{"compound": "hafnium iridium boride (Hf2IrB2)", "space_group": "P4/mbm", "method": "r2SCAN", "net magnetic moment μ [Bohr magnetons per atom]": 0.00}